{"formula": "VW3Cr4", "sg": "P4/mmm", "case": "(110) surface, 10.5 Å film", "xc": "BEEF-vdW", "electronic density of states near the Fermi level (within about 0.2 eV) [states/eV per atom]": 0.895}
{"formula": "AgCu2(11-20) slab", "sg": "#151", "case": "8.4-Å-thick slab", "xc": "HSEsol", "electronic density of states near the Fermi level (within about 0.2 eV) [states/eV per atom]": 0.206}
{"formula": "Ti2TaSn", "sg": "#123", "xc": "r2SCAN", "electronic density of states near the Fermi level (within about 0.2 eV) [states/eV per atom]": 0.636, "mean magnitude of the group velocity on the Fermi surface [10⁵ m/s]": 3.864}
{"formula": "Pd8Al2Sb(1 0 0) slab", "sg": "#12", "case": "13.2-Å-thick slab", "xc": "SG4", "electronic density of states near the Fermi level (within about 0.2 eV) [states/eV per atom]": 0.415}